hexagonal CaHg3 [P6_3/mmc] by r²SCAN => electric field gradient (EFG) V_zz at calcium nuclei 0.01 ×10²¹ V/m²
tetragonal Sc5MgRu4 [P4/mmm] by r²SCAN => electric field gradient (EFG) V_zz at magnesium nuclei -0.32 ×10²¹ V/m², EFG asymmetry (Mg) 0.00, Mg quadrupolar coupling magnitude 1.56 MHz, highest-frequency Mg NQR line 0.467 MHz